Compound  Symmetry  Case  Method  Remark  Result
M-type LuTaO4  C2/c  O vacancy, Wyck. 8f, x/a = 0.25, y/b = 0.47, z/c = 0.22  r²SCAN with HSE06 band edges  -  300 K emission peak width (FWHM) for capture of a VBM hole by the +1 charge state 0.70 eV
Al3BC3  P63cm  Al vacancy, 6c site (0.35, 0, 0.89)  r²SCAN with HSE06 band edges  further charges may be stable  PL band width W(300 K) for electron capture by the -1 state 0.41 eV
zircon LuVO4  -  substitutional Mg on the Lu site  r²SCAN with HSE06 band edges  further charges may be stable  PL band width W(300 K) for electron capture by the 0 state 0.56 eV
Y2ZnO4  C2/m  Zn on Y's site, site 4i at 0.11 0 0.45  r²SCAN with HSE06 band edges  -  PL band width W(300 K) for electron capture by the 0 state 0.70 eV